Simulation summary

compound  space group  method  remark  cell volume per atom [Å³/atom]
trigonal AlInSi2S6  P312  r²SCAN+D3(BJ)  -  20.6
orthorhombic Mg2LaPt  Cmcm  SOGGA  -  22.6
hexagonal Zr3Co2PtAl3  P-62m  PBEsol  -  16.1
hexagonal SrRh3Zn2  P6/mmm  HSE06  -  17.5
rhombohedral CdZn4S2Se3  R3m  HSE06  -  22.9
tetragonal Pt5Cu  P4/mmm  r2SCAN  -  14.7
monoclinic TiCl2  Cm  rev-vdW-DF2  doubtful: it relaxed to a cell whose proportions differ from the given one's by over 8%  18.9
tetragonal Y2Sc2CSn2  I4/mmm  PBEsol  -  22.3
tetragonal CaMg2ZnN  P4/mmm  r2SCAN  -  17.9
Ti3In2  R-3m  PBEsol  -  18.3
orthorhombic Cs4HF2Br  Pmmm  PBEsol  -  33.1
orthorhombic Sc2ZrNiCu2Ga3  Amm2  vdW-DF3-opt1  -  15.5